## single Sb adatom at a close-packed step of W(110)
r2SCAN+rVV10 results
remark: the slab's magnetism may be an artefact
d(W)_min at the bottom of the step: 2.80 Å
Bader charge at the step's foot: -0.39 e
absolute Hirshfeld spin moment at the foot of the step: 0.00 μ_B